Calculated properties

SiH₂(SH) → SiH(SH) + H (gas phase) | r2SCAN-D4//ωB97X-D3(BJ) (remark: not checked against measurements) | bond dissociation energy at 0 K: 2.47 eV
gas-phase dissociation AlH2Et → AlH2 + C2H5 | B2GP-PLYP-D3(BJ)//ωB97X-D3(BJ) (remark: not checked against measurements) | bond dissociation energy at 0 K: 3.18 eV
the gas-phase dissociation AlMeEt → AlEt + CH3 | PBE0-D3(BJ)//ωB97X-D3(BJ) (remark: not checked against measurements) | bond dissociation energy at 0 K: 2.02 eV
WO₂H → WO₂ + H (gas phase) | CCSD(T)//ωB97X-D3(BJ) (remark: not checked against measurements; some of this molecule's thresholds have a large triples correction) | bond dissociation energy at 0 K: 3.24 eV
gas-phase dissociation Zr(NMe2)4 → Zr(NMe2)3 + NMe2 | ωB97M-V//ωB97X-D3(BJ) (remark: not checked against measurements) | bond dissociation energy at 0 K: 3.79 eV
CHCl₂I → CCl₂I + H (gas phase) | PBE0-D3(BJ)//ωB97X-D3(BJ) (remark: not checked against measurements) | bond dissociation energy at 0 K: 3.71 eV
gas-phase dissociation AlMeI2 → AlMeI + I | ωB97M-V//ωB97X-D3(BJ) (remark: not checked against measurements) | bond dissociation energy at 0 K: 3.53 eV
loss of one B atom from B(CO) to give CO in the gas phase | B2GP-PLYP-D3(BJ)//ωB97X-D3(BJ) (remark: not checked against measurements) | bond dissociation energy at 0 K: 1.00 eV